Computed values

DFT (PBEsol) predicts that Cs₂PdC₂ (space group #164) has a hole mass (harmonic mean over directions) of 0.587 m_e.
LDA (VWN) predicts that antiperovskite Fe₃RhN (space group #221) (-0.5% equibiaxial strain in (001)) has a density of states within about 0.2 eV of the Fermi level of 1.138 states/eV per atom, a spin polarisation near the Fermi level of -18.04 % and a largest spin moment on one atom of 2.380 μB.
DFT (PBEsol) predicts that CuAu-ordered Ga₂PAs (space group #115) (uniaxial ε_[001] = +1%, ε⊥ = 0) (remark: without LO-TO splitting) has a top optical phonon of 339 cm⁻¹.
DFT (PBEsol) gives Pt4GeSi3 (space group Pm) (-0.5% uniaxial strain along [010]) a lattice constant a of 5.640 Å, a lattice constant b of 3.605 Å, a lattice constant c of 5.982 Å, a density of 12.80 g/cm³, a mean distance to the nearest neighbour of 2.432 Å and a shortest distance from Pt to its first shell of neighbours of 2.410 Å.
DFT (PBEsol) predicts that TaNbCN (space group #25) (+2.4% equibiaxial strain in (010)) has a calculated band gap of 0.00 eV.
DFT (PBEsol) gives Sb₄Se₃Te₃ (space group #5) a lattice constant a of 10.59 Å, a lattice constant b of 7.774 Å, a lattice constant c of 7.342 Å, a density of 6.298 g/cm³, a mean distance to the nearest neighbour of 2.740 Å and a β of the conventional cell of 105.0 °.
revPBE gives ScVAs₂ (space group #166) (remark: doubtful: it includes the strain energy of another functional's geometry) an energy of formation of -0.75 eV per atom.
PET-OMat-S (machine-learned potential) predicts that Sr2TiTaO6 (space group P4/mmm) has a volume of 13.0 Å³ per atom.
DFT (PBEsol) gives Ba₂STe (space group #166) (+0.75% equibiaxial strain in (0001)) a static permittivity of 14.4.
DFT (PBE) gives GeSiO4 (space group C2) (+1.2% uniaxial strain along [100]) (remark: doubtful) a hole mass (harmonic mean over directions) of 2.529 m_e.
GFN1-xTB (tight binding) gives cubic GaP a Vickers hardness (empirical estimate) of 5.878 GPa, a longitudinal speed of sound in a polycrystal of 5.702 km/s, a transverse speed of sound in a polycrystal of 3.239 km/s and an elastic Debye temperature of 379.6 K. When it is measured, the Knoop hardness is 950 kgf/mm² (zinc-blende), the longitudinal speed of sound is 6.32 km/s (298 K), the transverse speed of sound is 3.75 km/s and the Debye temperature is 445 K (cubic, 300 K).
PW91 gives La₂Au₄GaSb (space group #166) ((101̄0) plane strained biaxially by +2.4%, remaining dimensions unchanged) (remark: doubtful) a density of states within about 0.2 eV of the Fermi level of 0.408 states/eV per atom.